compound; space group; system; theory; remark; result; measured
monoclinic Ta5C2N3; Cm; neutral carbon vacancy defect (site 1 of 2), supercell of 30 atoms; r2SCAN+SOC; -; density of states within about 0.4 eV of the Fermi energy 0.403 states/eV per atom; -
monoclinic Y3Cu2Zn4; C2/m; -; r2SCAN meta-GGA; -; "lattice constant a 10.43 Å; b-axis length 4.317 Å; c lattice constant 8.324 Å; mass density 6.225 g/cm³; avg. NN distance rNN 2.672 Å; ∠(a, c) of the conventional cell 111.1 °"; -
tetragonal lithium chloride; P42/mnm; (101) surface, 10.1 Å thick film; MACE-MPA-0 (machine-learned potential); -; surface energy 0.23 J/m^2; -
monoclinic barium thiosilicate; P21/m; -; HSE06 hybrid DFT; -; "mass density 3.735 g/cm³; avg. NN distance rNN 2.409 Å; lattice constant a 6.701 Å; b-axis length 6.756 Å; c lattice constant 8.916 Å; ∠(a, c) of the conventional cell 108.3 °"; Ba2SiS4 (orthorhombic, Pnma): density 3.88 g/cm³ (direct density measurement)
tetragonal Ca2AgAuPb4; P-4m2; -; GGA-PBEsol; -; atomic volume 25.6 Å^3/atom; -
GaAl4PSb4; Imm2; (100) surface, 8.5 Å film; GGA-PBEsol; -; surface energy 0.62 J/m^2; -
orthorhombic ordered In0.125Ga0.25Al0.625N; C222; neutral aluminum on the gallium site, supercell of 32 atoms; r2SCAN meta-GGA; -; "average outward displacement of the defect's nearest neighbors -0.055 Å; maximum host-atom displacement 0.057 Å"; -
hexagonal Sc3Ru2IrAl3; P-62m; (10-10) surface, 11.7 Å thick film; GGA-PBEsol; -; E_vac − EF 3.50 eV; -
trigonal BaIrSbO6; P312; (11-20) surface, 5.3 Å thick film; r2SCAN meta-GGA; -; electron affinity 4.44 eV; -
ZrSnTe3S; -; free-standing 2D crystal; HSE12s; doubtful: this k-mesh is coarse for a metal; E_vac − EF 5.39 eV; -
V4Mo5; C2/m; -; GGA-PBEsol; -; heat of formation -0.13 eV/atom; -
BaMgAg; I4/mmm; (100) surface, 11.8 Å film; DFT-LDA; -; density of states within about 0.2 eV of the Fermi energy 0.715 states/eV per atom; -
MgYCoCu3; R3m; -; LAK; doubtful: it includes the strain energy of another functional's geometry; E_mix (ref. MgYCu4 and MgYCo4, both F-43m) 137.5 meV/atom; -
Sr2CaSnTe4; P2/m; Al substituting for Sn, 1 in 4; GGA-PBEsol; -; substitution energy E_sub 0.87 eV; -
orthorhombic BaPd4B; Pnma; neutral boron vacancy defect, 24-atom supercell, elemental reference states; PET-OMat-S (machine-learned potential); -; defect formation energy 1.30 eV; -
LaRuSn; C2/m; neutral Ru vacancy, 36-atom cell, from the pure elements; GGA-PBEsol; -; defect formation energy 0.24 eV; -
monoclinic Ni3Pt5Pd6Al2; C2; -; EAM (force field); -; bulk modulus B0 217 GPa; -
hexagonal lanthana; -; (10-11) surface, 8.9 Å thick film; SevenNet-0 (machine-learned potential); -; surface energy 0.82 J/m^2; -
hexagonal tin; P63/mmc; (0001) surface, d_slab = 22.7 Å, hydrogen termination; r2SCAN+D3(BJ); doubtful; E_vac − EF 4.48 eV; -
monoclinic AgCuIn2Te3S; Cm; -; HSE06 hybrid DFT; doubtful: it includes the strain energy of another functional's geometry; heat of formation -0.44 eV/atom; -
tetragonal Rh2PdSn; I4/mmm; -; GGA-PBEsol; -; density of states within about 0.4 eV of the Fermi energy 1.099 states/eV per atom; -
hexagonal HfZrMoN3; P63mc; neutral zirconium on the molybdenum site, supercell of 48 atoms; r2SCAN meta-GGA; -; "average outward displacement of the defect's nearest neighbors 0.056 Å; maximum host-atom displacement 0.059 Å"; -
wolframite-type nickel molybdate; P2/c; lead on the nickel site, substituted fraction x = 1/4; PBEsol+DMFT; not the ground state; "max. long-lived d moment (PM state) 1.853 μ_B; largest instantaneous d-electron local moment 1.900 μ_B"; -
monoclinic InGa4N4Sb; Cm; -; r2SCAN meta-GGA; -; average distance between N and its 4 nearest neighbours 2.052 Å; -